tetragonal GaAlAu₁₀Sr₂ [P-4m2] by LDA → electronic density of states near the Fermi level (within about 0.4 eV) 0.336 states/eV per atom
trigonal In₂SbTe₃ [P-3m1] by BEEF-vdW → electronic density of states near the Fermi level (within about 0.4 eV) 0.278 states/eV per atom
tetragonal Cu₄Ni [P4₂/m], at 8 GPa by optB88-vdW → electronic density of states near the Fermi level (within about 0.4 eV) 0.469 states/eV per atom
MoZrSeTe3 [P3m1], +1.5% shear strain between [11-20] and [0001] by r2SCAN → electronic density of states near the Fermi level (within about 0.4 eV) 0.269 states/eV per atom
trigonal Mo₃TaSe₇Te [P3m1] by LAK → electronic density of states near the Fermi level (within about 0.4 eV) 0.225 states/eV per atom
monoclinic WRuO₅ [C2/c] by r2SCAN → electronic density of states near the Fermi level (within about 0.4 eV) 0.448 states/eV per atom, spin polarization around the Fermi energy -19.28 %, largest on-site spin moment 0.274 μ_B
hexagonal Cu₁₁Ir [P-62m], +3% biaxial strain in the (11-20) plane, other dimensions held by LDA → electronic density of states near the Fermi level (within about 0.4 eV) 0.435 states/eV per atom
monoclinic Ag₄V [C2/m] by PBEsol → electronic density of states near the Fermi level (within about 0.4 eV) 0.735 states/eV per atom, highest phonon frequency at q = 0 for the cell used in the calculation 205.0 cm⁻¹, largest on-site spin moment 2.407 μ_B
monoclinic Re₃W₂S₆Se₄ [Cm], at 8 GPa by LAK → electronic density of states near the Fermi level (within about 0.4 eV) 0.260 states/eV per atom
orthorhombic Au₄PdY [Cmcm] by HISS → electronic density of states near the Fermi level (within about 0.4 eV) 0.253 states/eV per atom, energy relative to the R3m phase 16.23 meV atom⁻¹
tetragonal IrLa₂O₅ [I4/m], at 5 GPa by PBEsol → electronic density of states near the Fermi level (within about 0.4 eV) 0.546 states/eV per atom
trigonal Re₂Mo₂S₃Te₅ [P3m1], at 0.5 GPa by r2SCAN → electronic density of states near the Fermi level (within about 0.4 eV) 0.344 states/eV per atom, spin polarization around the Fermi energy 25.67 %, largest on-site spin moment 0.760 μ_B
trigonal CrVN [P-31m] by r2SCAN → electronic density of states near the Fermi level (within about 0.4 eV) 0.874 states/eV per atom
orthorhombic Ir₆TiHf₂Sc₃ [Cmmm] by LDA+SOC → electronic density of states near the Fermi level (within about 0.4 eV) 0.590 states/eV per atom
hexagonal Zr₅BSn₃ [P6₃/mcm] by r2SCAN → electronic density of states near the Fermi level (within about 0.4 eV) 0.549 states/eV per atom
trigonal Zn₈NbMn₃ [P3m1] by r2SCAN → electronic density of states near the Fermi level (within about 0.4 eV) 0.442 states/eV per atom, spin polarization around the Fermi energy -16.69 %, largest on-site spin moment 4.038 μ_B
rhombohedral InAs₄Al₂N₇ [R3m] by r2SCAN → electronic density of states near the Fermi level (within about 0.4 eV) 0.190 states/eV per atom
monoclinic Ga₂V₇O₆ [C2/m], on the lattice of Ti7Ga2O6 by r2SCAN → electronic density of states near the Fermi level (within about 0.4 eV) 0.577 states/eV per atom, spin polarization around the Fermi energy 63.58 %, largest on-site spin moment 1.850 μ_B
triclinic NiPdRu₂SiGe₃ [P1], P1 order with 50% unlike pairs by r2SCAN → electronic density of states near the Fermi level (within about 0.4 eV) 0.333 states/eV per atom, ΔE relative to the Cm configuration -0.861 meV atom⁻¹
Sr6TaO8 [Fm-3m] by SOGGA → electronic density of states near the Fermi level (within about 0.4 eV) 0.310 states/eV per atom
orthorhombic Al₁₀Cu₂Au₃Pt [Amm2] by r2SCAN → electronic density of states near the Fermi level (within about 0.4 eV) 0.296 states/eV per atom
trigonal RuTiBaO₆ [P-31m] by PBEsol → electronic density of states near the Fermi level (within about 0.4 eV) 0.773 states/eV per atom, ΔE relative to the P312 configuration 51.44 meV atom⁻¹
tetragonal Ga₄ZnLiCo₆ [I4/mmm], +1% biaxial strain in the (100) plane, other dimensions held by HSE06 → electronic density of states near the Fermi level (within about 0.4 eV) 0.288 states/eV per atom, E_strained − E_unstrained 2.767 meV atom⁻¹, average of the two in-plane principal stresses (tension taken as positive) 3.784 GPa
monoclinic WPO₅ [C2/c] by r2SCAN → electronic density of states near the Fermi level (within about 0.4 eV) 0.398 states/eV per atom
monoclinic Ni₇Co₂Fe₃ [C2], +2% biaxial strain in the (001) plane by LDA → electronic density of states near the Fermi level (within about 0.4 eV) 1.009 states/eV per atom, spin polarization around the Fermi energy -43.86 %, largest on-site spin moment 2.683 μ_B
monoclinic Ag₃Au₈ [C2/m], -3% biaxial strain in the (001) plane by r2SCAN → electronic density of states near the Fermi level (within about 0.4 eV) 0.249 states/eV per atom, E_strained − E_unstrained 11.45 meV atom⁻¹, average of the two in-plane principal stresses (tension taken as positive) -3.385 GPa
orthorhombic AlIrO₄ [Pmmn] by LAK → electronic density of states near the Fermi level (within about 0.4 eV) 0.311 states/eV per atom
orthorhombic Ga₄Ag₃PdSrBa [I2₁2₁2₁], +4.5% uniaxial strain along [001] by HSE06 → electronic density of states near the Fermi level (within about 0.4 eV) 0.457 states/eV per atom, E_strained − E_unstrained 1.578 meV atom⁻¹, uniaxial tensile stress (negative in compression) 0.284 GPa
triclinic C₁₈H₁₂CuS₁₂ [P-1] by rVV10 → electronic density of states near the Fermi level (within about 0.4 eV) 0.141 states/eV per atom
tetragonal VTiO₄ [I4₁md] by MS0 → electronic density of states near the Fermi level (within about 0.4 eV) 0.261 states/eV per atom, spin polarization around the Fermi energy 100 %, largest on-site spin moment 1.047 μ_B
Zr2MnIr2CuAl2 [Fmm2], +0.75% biaxial strain in the (100) plane by r2SCAN → electronic density of states near the Fermi level (within about 0.4 eV) 0.404 states/eV per atom, E_strained − E_unstrained 1.658 meV atom⁻¹, average of the two in-plane principal stresses (tension taken as positive) 2.378 GPa
orthorhombic Ga₅Fe₁₀Si [Immm] by WC → electronic density of states near the Fermi level (within about 0.4 eV) 0.958 states/eV per atom, spin polarization around the Fermi energy -43.34 %, largest on-site spin moment 2.490 μ_B